KNa3Li12Si4O16 in I4/m by r²SCAN → net spin moment 0.00 μB/atom
(010) NbTiB3 surface in Cmcm by RPBE → N adsorption energy (RPBE) -2.37 eV
Hf3ZrN2 in C2/m, (112) surface by r²SCAN → WF 3.91 eV
famatinite (Cu3SbS4) by RPBE (remark: on (102)) → RPBE electric double-layer capacitance 13.4 μF/cm², potential of zero charge (RPBE) 0.38 V
Ti6ZnN4 in Cmcm, interstitial Si by r²SCAN → total magnetic moment of the cell with one extra Si atom relative to the pristine cell 0.00 μ_B
Ni2ThSi2 in I4/mmm, neutral vacant Ni site, Ni-rich by r²SCAN → formation enthalpy 1.59 eV
CrY2SbO7 in Imma, neutral vacant O site by HSE → ΔM_tot per vacancy 0.00 μ_B
double perovskite tricalcium tellurate by HSEsol → calculated band gap Eg 5.67 eV
AlFePa in C2/m by the RPA on formation and cohesion (on r2SCAN's orbitals) → E_f (RPA) -0.30 eV atom⁻¹
LaAuO2 in R-3m by r²SCAN → calculated band gap Eg 2.86 eV
HfMgSc2 in R-3m by r²SCAN → ρ 5.13 g/cm³, crystal binding energy relative to isolated atoms 4.01 eV atom⁻¹, density of states at the Fermi energy 0.718 per eV per atom
Ti3PbO7 in P2_1/m by HSE → calculated minimum vertical gap between the valence and conduction bands 3.63 eV, calculated E_gap with SO coupling 3.30 eV
lutetium orthoaluminate perovskite, compare: mixture by RPBE against the same mixture relaxed again → energy above the competing-phase mixture (RPBE) 44 meV per atom
LaSe2S in Cmcm by r2SCAN+D4 → rigidity modulus 28 GPa, Young's modulus 72 GPa
rhombohedral LaGaO3 in R-3c by r²SCAN → ρ 7.23 g/cm³, energy above the convex hull of competing phases -15 meV per atom, crystal binding energy relative to isolated atoms 6.02 eV atom⁻¹ [measured: LaGaO3 (perovskite, Pnma): density = 7.208 g/cm³ (from unit-cell volume)]
(110) sigma-phase IrNb2 surface by r2SCAN+rVV10 → surface energy per unit area 3.12 J m-2